At the r2SCAN level, a slab model of the (100) surface of InGa<sub>3</sub> intermetallic (thickness ≈ 8 Å, indexed as {110} in the underlying tetragonal cell, Pd substituted for the outermost Ga) shows a density of states within about 0.2 eV of the Fermi level of 0.389 states/eV per atom.

At the r2SCAN level, nickel tin antimonide (NiSnSb<sub>2</sub>) (space group No. 156) shows a density of states within about 0.2 eV of the Fermi level of 0.505 states/eV per atom and a mean Fermi velocity of 6.101 10⁵ m/s.

At the PBEsol level, the (100) surface of In3PAs2 (space group I-4m2) (6.4 Å film) shows an electron affinity of 4.6 eV.

At the HSEsol level, Zr<sub>6</sub>CuGa<sub>2</sub> intermetallic (space group No. 157) shows a density of states within about 0.4 eV of the Fermi level of 0.810 states/eV per atom.

According to PET-OMAD-S (machine-learned potential), ScIrBi intermetallic (space group No. 216) has a longitudinal speed of sound in a polycrystal of 3.718 km/s, a transverse speed of sound in a polycrystal of 1.669 km/s and an elastic Debye temperature of 200.6 K.

According to optPBE-vdW, Ba<sub>3</sub>In<sub>2</sub>Bi<sub>4</sub> intermetallic (space group No. 12) (remark: doubtful: it includes the strain energy of another functional's geometry) has a formation energy of -0.7 eV per atom.

At the OFR2 level, a neutral Zr monovacancy in strontium zirconium titanium oxide (Sr<sub>2</sub>ZrTiO<sub>6</sub>) (space group No. 12) (40-atom supercell, referenced to the pure elements) (remark: doubtful: it includes the strain energy of another functional's geometry) shows a formation energy of 15.7 eV.

At the HSE03 level, Se replacing Te in Sb3 Sn4 Te1 (space group No. 65) (1 in every 4 substituted) shows a density of states within about 0.4 eV of the Fermi level of 0.426 states/eV per atom.

At the HSE06 level, Ag substituting for Bi in tetragonal zircon BiVO4 (space group I41/amd) (1 in 8) shows a computed widest gap near the Fermi level of 2.497 eV and a computed gap between filled and empty levels of 1.237 eV.

According to HSE06, W replacing Mo in titanium vanadium molybdenum oxide (TiVMo<sub>2</sub>O<sub>10</sub>) (space group No. 75) (1 in every 4 substituted) has a computed gap between filled and empty levels of 2.760 eV, a net spin moment of the cell of 2 μB and a largest spin moment on one atom of 1.011 μB.

At the r2SCAN+SOC level, Hg replacing Al in Pt<sub>2</sub>PdAl intermetallic (space group No. 127) (1 in every 8 substituted) shows a density of states within about 0.4 eV of the Fermi level of 0.523 states/eV per atom.

According to r2SCAN, InGa2P3 (space group P-4m2) has a lattice constant a of 3.951 Å and a lattice constant c of 16.91 Å.

According to r2SCAN, vanadium iridium cobalt germanide (V<sub>2</sub>IrCoGe<sub>2</sub>) (space group No. 6) has a computed widest gap near the Fermi level of 0.634 eV and a computed gap between filled and empty levels of 0.634 eV.

At the LDA level, Bi replacing Sn in cesium gold tin sulfide (Cs<sub>2</sub>Au<sub>2</sub>SnS<sub>4</sub>) (space group No. 15) (1 in every 4 substituted) (remark: doubtful: the moment doesn't fit the electron count, so bands are partly filled on this k-mesh) shows a net spin moment of the cell of 0.887 μB and a largest spin moment on one atom of 0.101 μB.

According to HSE06, the (110) surface of Ta<sub>2</sub>MoMn intermetallic (space group No. 123) (8.8 Å slab) has a work function of 4.7 eV.

According to r2SCAN, Ge1 Ni4 Si1 Sr2(10-10) (space group No. 164) (10.5 Å slab) (remark: doubtful) has a density of states within about 0.2 eV of the Fermi level of 0.595 states/eV per atom.

At the HSE06 level, a neutral native Cs interstitial in cesium hexachloroselenate (space group No. 225) (36 atoms/cell) shows a computed gap between filled and empty levels of 1.419 eV, a net spin moment of the cell of 1 μB and a largest spin moment on one atom of 0.448 μB.

At the HSE06 level, Rh replacing Cu in copper(I) tetracyanoborate (space group No. 215) (1 in every 4 substituted) shows a computed widest gap near the Fermi level of 3.947 eV and a computed gap between filled and empty levels of 3.947 eV.

According to HSE06, O replacing S in chalcopyrite silver aluminium sulfide (space group No. 122) (1 in every 16 substituted) has a computed widest gap near the Fermi level of 2.986 eV and a computed gap between filled and empty levels of 2.986 eV. As measured, undoped AgAlS2 (chalcopyrite, I-42d) has a band gap of 3.13 eV.

According to rMS-RPBEl, Al replacing Ge (next to 6 Pd and 3 Pt) in palladium platinum germanide (PdPtGe) (space group No. 157) (1 in every 9 substituted) (remark: doubtful: it includes the strain energy of another functional's geometry) has a substitution energy of -0.8 eV.

According to r2SCAN+D4, Ag replacing Si (site 2 of 3) in silica (space group No. 12) (1 in every 12 substituted) has a computed widest gap near the Fermi level of 4.039 eV and a computed gap between filled and empty levels of 0.260 eV. Experimentally, undoped SiO2 (amorphous, fused silica) has a band gap of 9.0 eV (298 K).

According to r2SCAN+rVV10, V substituting for Mo (next to 4 S and 2 Te) in a sheet of Mo2S3Te (1 in 12) has a computed widest gap near the Fermi level of 0.968 eV and a computed gap between filled and empty levels of 0.149 eV.

At the HSE06 level, Ta4Cr9 (space group R-3m) shows a density of states within about 0.4 eV of the Fermi level of 0.533 states/eV per atom.

According to PBEsol, a neutral Te monovacancy in strontium tellurate (space group No. 88) (24 atoms/cell) (remark: doubtful: it relaxed to a cell whose proportions differ from the given one's by over 8%) has a computed widest gap near the Fermi level of 1.263 eV and a computed gap between filled and empty levels of 1.263 eV.